{"compound": "rhombohedral Na4UZr3Te8", "space_group": "R-3m, rhombohedral", "method": "r²SCAN+rVV10", "mean net atomic charge of Na from Bader analysis [e]": 0.85, "mean net atomic charge of U from Bader analysis [e]": 1.63, "mean net atomic charge of Zr from Bader analysis [e]": 1.64, "mean net atomic charge of Te from Bader analysis [e]": -1.24}
{"compound": "C16H14N4O", "space_group": "P21", "method": "r²SCAN+rVV10", "mean net atomic charge of C from Bader analysis [e]": 0.20, "mean net atomic charge of H from Bader analysis [e]": 0.08}
{"compound": "Li6AgU2N6", "space_group": "P-31c", "method": "DFT (r2SCAN)", "mean net atomic charge of Li from Bader analysis [e]": 0.86, "mean net atomic charge of Ag from Bader analysis [e]": 0.37, "mean net atomic charge of U from Bader analysis [e]": 2.39, "mean net atomic charge of N from Bader analysis [e]": -1.72}
{"compound": "monoclinic Rb3Ce2PuS6", "space_group": "C2/m, monoclinic", "method": "r²SCAN+rVV10", "mean net atomic charge of Rb from Bader analysis [e]": 0.80, "mean net atomic charge of Ce from Bader analysis [e]": 1.88, "mean net atomic charge of Pu from Bader analysis [e]": 1.84, "mean net atomic charge of S from Bader analysis [e]": -1.33}
{"compound": "monoclinic C20H14", "space_group": "P2_1, monoclinic", "method": "r²SCAN+rVV10", "mean net atomic charge of C from Bader analysis [e]": -0.03, "mean net atomic charge of H from Bader analysis [e]": 0.05}
{"compound": "monoclinic NiPd3Ga", "space_group": "C2/m, monoclinic", "method": "DFT (r2SCAN)", "mean net atomic charge of Ni from Bader analysis [e]": 0.24, "mean net atomic charge of Pd from Bader analysis [e]": -0.30, "mean net atomic charge of Ga from Bader analysis [e]": 0.66}
{"compound": "CePd3In2", "space_group": "Pnma", "method": "DFT (r2SCAN)", "mean net atomic charge of Ce from Bader analysis [e]": 1.52, "mean net atomic charge of Pd from Bader analysis [e]": -0.74, "mean net atomic charge of In from Bader analysis [e]": 0.36}
{"compound": "triclinic C8H2Ag5N5O9", "space_group": "P-1, triclinic", "method": "r²SCAN+rVV10", "mean net atomic charge of H from Bader analysis [e]": 0.15}
{"compound": "tetragonal MnCoRh4Ga2", "space_group": "P4/mmm, tetragonal", "method": "DFT (r2SCAN)", "mean net atomic charge of Mn from Bader analysis [e]": 0.86, "mean net atomic charge of Co from Bader analysis [e]": 0.50, "mean net atomic charge of Rh from Bader analysis [e]": -0.63, "mean net atomic charge of Ga from Bader analysis [e]": 0.57}
{"compound": "CrNiAl12", "space_group": "Amm2", "method": "DFT (r2SCAN)", "mean net atomic charge of Al from Bader analysis [e]": 0.57}
{"compound": "monoclinic K3LaNp2Te6", "space_group": "C2/m, monoclinic", "method": "r²SCAN+rVV10", "mean net atomic charge of K from Bader analysis [e]": 0.79, "mean net atomic charge of La from Bader analysis [e]": 1.75, "mean net atomic charge of Np from Bader analysis [e]": 1.69, "mean net atomic charge of Te from Bader analysis [e]": -1.25}
{"compound": "cubic Cs2AgYbCl6", "space_group": "Fm-3m, cubic", "method": "r²SCAN+rVV10", "mean net atomic charge of Cs from Bader analysis [e]": 0.88, "mean net atomic charge of Ag from Bader analysis [e]": 0.70, "mean net atomic charge of Yb from Bader analysis [e]": 1.99, "mean net atomic charge of Cl from Bader analysis [e]": -0.74}
{"compound": "monoclinic C12H9Cl5FeN3P3", "space_group": "P2_1/m, monoclinic", "method": "r²SCAN+rVV10", "mean net atomic charge of H from Bader analysis [e]": 0.07}
{"compound": "monoclinic CoPd4Pt3", "space_group": "C2/m, monoclinic", "method": "DFT (r2SCAN)", "mean net atomic charge of Co from Bader analysis [e]": 0.63, "mean net atomic charge of Pd from Bader analysis [e]": 0.00, "mean net atomic charge of Pt from Bader analysis [e]": -0.22}
{"compound": "hexagonal CePt2B", "space_group": "P6_222, hexagonal", "method": "DFT (r2SCAN)", "mean net atomic charge of Ce from Bader analysis [e]": 1.67, "mean net atomic charge of Pt from Bader analysis [e]": -0.95, "mean net atomic charge of B from Bader analysis [e]": 0.23}
{"compound": "Mn2CoPt9", "space_group": "P4/mmm", "method": "DFT (r2SCAN)", "mean net atomic charge of Mn from Bader analysis [e]": 1.13, "mean net atomic charge of Co from Bader analysis [e]": 0.80, "mean net atomic charge of Pt from Bader analysis [e]": -0.34}
{"compound": "hexagonal SrY3", "space_group": "P-6m2, hexagonal", "method": "DFT (r2SCAN)", "mean net atomic charge of Sr from Bader analysis [e]": 0.80}
{"compound": "triclinic Ni3Mn2V(PO4)6", "space_group": "P1, triclinic", "method": "r²SCAN+U", "mean net atomic charge of Ni from Bader analysis [e]": 1.51, "mean net atomic charge of Mn from Bader analysis [e]": 1.92, "mean net atomic charge of V from Bader analysis [e]": 2.43, "mean net atomic charge of P from Bader analysis [e]": 3.88, "mean net atomic charge of O from Bader analysis [e]": -1.42}
{"compound": "tetragonal CoPt2", "space_group": "I4_1/amd, tetragonal", "method": "DFT (r2SCAN)", "mean net atomic charge of Co from Bader analysis [e]": 0.69, "mean net atomic charge of Pt from Bader analysis [e]": -0.34}
{"compound": "Sr2Ca4La", "space_group": "P3m1", "method": "DFT (r2SCAN)", "mean net atomic charge of Sr from Bader analysis [e]": 0.48, "mean net atomic charge of La from Bader analysis [e]": -1.07}
{"compound": "Bi7O4(PO4)4", "space_group": "P-1", "method": "DFT (r2SCAN)", "mean net atomic charge of Bi from Bader analysis [e]": 1.98, "mean net atomic charge of P from Bader analysis [e]": 3.86, "mean net atomic charge of O from Bader analysis [e]": -1.46}
{"compound": "tetragonal BaMg11", "space_group": "I4_1/amd, tetragonal", "method": "DFT (r2SCAN)", "mean net atomic charge of Mg from Bader analysis [e]": -0.10}
{"compound": "Ag2NpBr6", "space_group": "P-31m", "method": "r²SCAN+rVV10", "mean net atomic charge of Ag from Bader analysis [e]": 0.52, "mean net atomic charge of Np from Bader analysis [e]": 2.13, "mean net atomic charge of Br from Bader analysis [e]": -0.53}
{"compound": "monoclinic Li2CeYSe4", "space_group": "P2/m, monoclinic", "method": "DFT (r2SCAN)", "mean net atomic charge of Li from Bader analysis [e]": 0.91, "mean net atomic charge of Ce from Bader analysis [e]": 1.79, "mean net atomic charge of Y from Bader analysis [e]": 1.97, "mean net atomic charge of Se from Bader analysis [e]": -1.39}